First-principles data

Ba5SnS6 (C2/m), -3% biaxial strain in the (100) plane / DFT (PBEsol) / mean in-plane stress, positive in tension -2.189 GPa
trigonal ordered Cd₀.₁₂₅Zn₀.₈₇₅O (P3m1), (112̄0) in-plane biaxial strain of +2%, no out-of-plane cell relaxation / DFT (r2SCAN) / mean in-plane stress, positive in tension 5.845 GPa
orthorhombic Zr₄In₂AlGa (Cmmm), (001) biaxial strain, ε = -2% / DFT (PBEsol) / mean in-plane stress, positive in tension -4.017 GPa
trigonal Rh₅Co (P3̄m1), (0001) in-plane biaxial strain of +1%, no out-of-plane cell relaxation / DFT (PBEsol) / mean in-plane stress, positive in tension 6.610 GPa
Ti4NbCo5 (P4/mmm), -2.4% biaxial strain in the (100) plane, other dimensions held / DFT (PBEsol) / mean in-plane stress, positive in tension -10.68 GPa
CaPdBN (P4/nmm), +2% biaxial strain in the (110) plane / DFT (PBEsol) / mean in-plane stress, positive in tension 5.706 GPa
tetragonal Mn₂CoGe (P4/mmm), (001) in-plane biaxial strain of +3%, no out-of-plane cell relaxation / DFT (PBEsol) / mean in-plane stress, positive in tension 11.39 GPa
rhombohedral sodium chloride (R3m), (112̄0) biaxial strain, ε = -3% / PET-OMat-S+D3(BJ) (machine-learned potential) / mean in-plane stress, positive in tension 0.019 GPa
tetragonal Ba₂MgS₂Br₂ (I4/mmm), (001) biaxial strain, ε = +1.2% / r2SCAN+D4 / mean in-plane stress, positive in tension 1.053 GPa
monoclinic OsRuRh₈ (P2/m), (100) in-plane biaxial strain of -3%, no out-of-plane cell relaxation / DFT (r2SCAN) / mean in-plane stress, positive in tension -26.84 GPa
orthorhombic copper selenophosphate (Pmn2₁), (001) in-plane biaxial strain of -3%, no out-of-plane cell relaxation / DFT (r2SCAN) / mean in-plane stress, positive in tension -5.776 GPa
trigonal Cu₂GaAlO₄ (P3̄m1), (0001) in-plane biaxial strain of +1.6%, no out-of-plane cell relaxation / DFT (PBEsol) (remark: doubtful) / mean in-plane stress, positive in tension 4.955 GPa
Pb3SnSeTe2S (Pmm2), -1.6% biaxial strain in the (001) plane / hybrid DFT (HSE06) / mean in-plane stress, positive in tension -1.583 GPa
tetragonal Li₂MgSiS₄ (I4̄), (001) in-plane biaxial strain of +2%, no out-of-plane cell relaxation / DFT (r2SCAN) / mean in-plane stress, positive in tension 1.737 GPa
CrSi (P213), +3% biaxial strain in the (111) plane / DFT (r2SCAN) / mean in-plane stress, positive in tension 11.32 GPa
tetragonal ordered Ta₀.₁Nb₀.₉ (P4/mmm), (001) biaxial strain, ε = +1% / DFT (PBEsol) / mean in-plane stress, positive in tension 2.071 GPa
orthorhombic Mg₃P₂O₈ (Cmce), (001) biaxial strain, ε = +2% / DFT (r2SCAN) / mean in-plane stress, positive in tension 4.237 GPa
cubic CoPt₇ (Fm3̄m), (001) biaxial strain, ε = +2% / DFT (PBEsol) / mean in-plane stress, positive in tension 5.520 GPa
half-Heusler YNiSb, (001) biaxial strain, ε = -1.6% / DFT (PBEsol) (remark: doubtful) / mean in-plane stress, positive in tension -3.942 GPa
hexagonal Fe₅Si (P6̄2m), (0001) biaxial strain, ε = +1% / DFT (PBEsol) / mean in-plane stress, positive in tension 5.537 GPa
monoclinic Ba₃IrO₆ (C2/m), (010) biaxial strain, ε = +2.4% / DFT (PBEsol) / mean in-plane stress, positive in tension 3.176 GPa
triclinic Fe₃AlInSi₃ (P1̄), (001) biaxial strain, ε = +2% / DFT (PBEsol) / mean in-plane stress, positive in tension 6.186 GPa
tetragonal CoGaGe (P4/nmm), (001) biaxial strain, ε = +2.4% / DFT (PBEsol) / mean in-plane stress, positive in tension 5.381 GPa
orthorhombic HgPb₃Se₂Te₂ (Cmmm), (010) in-plane biaxial strain of +2.4%, no out-of-plane cell relaxation / DFT (PBEsol) / mean in-plane stress, positive in tension 2.985 GPa